DFT results

We ran r²SCAN+rVV10 on PbLiF<sub>3</sub> (P4mm) and found that its net moment is 0.00 μB/atom.
When olivine-type Mg<sub>2</sub>SiS<sub>4</sub> is calculated with G0W0 from r²SCAN, before the exciton, the computed band gap by G0W0, before the exciton is 4.94 eV.